Computed values

At the HSE06 hybrid DFT level, W2SrO6 (C2/m) shows a computed smallest direct band-gap energy Eg,dir of 2.62 eV, a theoretical density of 7.27 g/cm3 and a signed distance to the hull of all other phases (positive above) of 50 meV/atom.

At the derived from Berry phases for the Born charges (r2SCAN+U) level, Magnéli phase V6O11 shows a largest principal value of Z*(V) of 7.08 e.